compound	symmetry	theory	calculated band gap [eV]
ZnGeTeO₆	P312, no. 149	an optimally tuned hybrid with spin-orbit coupling	4.79